Computed values

| Crystal | System | Functional | Remark | Shortest Hf–C distance between the molecule and the surface (Hf in the molecule, C in the surface) [angstrom] | Shortest N–Ti distance between the molecule and the surface (N in the molecule, Ti in the surface) [angstrom] | Maximum Hf-N bond elongation upon adsorption [%] | net charge of the adsorbed molecule by Bader charge analysis [e] |
|---|---|---|---|---|---|---|---|
| bare TiC(100) | tetrakis(ethylmethylamido)hafnium adsorbed, 1.21 nm² cell | r2SCAN+rVV10 | crowded by its periodic images | 2.44 | 2.37 | 8 | -0.14 |